{"compound": "Pd6Au2Ag", "space_group": "C2/m", "method": "PBEsol", "elastic Debye temperature θD [K]": 257.0}
{"compound": "Zr3Co4Ge4", "space_group": "Immm, No. 71", "method": "SevenNet-0 (machine-learned potential)", "elastic Debye temperature θD [K]": 346.9}
{"compound": "La2Pd2Cu", "space_group": "Immm", "method": "PBEsol", "elastic Debye temperature θD [K]": 186.7}
{"compound": "Hf3ZrNi4Ga2Bi2", "space_group": "C2", "method": "PET-OMat-S (machine-learned potential)", "elastic Debye temperature θD [K]": 322.0}
{"compound": "LuY2Fe6Co3", "space_group": "R-3m, No. 166", "method": "SevenNet-0 (machine-learned potential)", "elastic Debye temperature θD [K]": 282.0}
{"compound": "Ti2WAl", "space_group": "P4/mmm", "method": "PBEsol", "elastic Debye temperature θD [K]": 412.4}
{"compound": "Au2Cu13", "space_group": "P-1, No. 2", "method": "PBEsol", "elastic Debye temperature θD [K]": 302.4}
{"compound": "Y4BS3", "space_group": "Cmmm, No. 65", "method": "PET-OMat-S (machine-learned potential)", "elastic Debye temperature θD [K]": 423.5}
{"compound": "RuCu8", "space_group": "I4/mmm, No. 139", "method": "PBEsol", "elastic Debye temperature θD [K]": 351.1}
{"compound": "CsIBr", "space_group": "Cm, No. 8", "method": "HSE06", "elastic Debye temperature θD [K]": 59.08}
{"compound": "Mg2SiGeO6", "space_group": "Cm, No. 8", "method": "MACE-MPA-0 (machine-learned potential)", "remark": "doubtful: it relaxed to a cell whose proportions differ from the given one's by over 8%", "elastic Debye temperature θD [K]": 488.0}
{"compound": "Al4Se4TeS", "space_group": "Pmm2, No. 25", "method": "PET-OMat-S+D3(BJ) (machine-learned potential)", "elastic Debye temperature θD [K]": 256.1}
{"compound": "Ti5CuNi2", "space_group": "I4/mmm, No. 139", "method": "EAM (force field)", "elastic Debye temperature θD [K]": 321.6}
{"compound": "ScAl2Te4", "space_group": "Imma, No. 74", "method": "PET-MAD-S 1.6 (machine-learned potential)", "elastic Debye temperature θD [K]": 228.0}
{"compound": "Ag2In2SSe3", "space_group": "C2, No. 5", "method": "PBEsol", "elastic Debye temperature θD [K]": 182.3}
{"compound": "RuCo2Rh3Al6", "space_group": "Pmm2", "method": "r2SCAN", "elastic Debye temperature θD [K]": 587.5}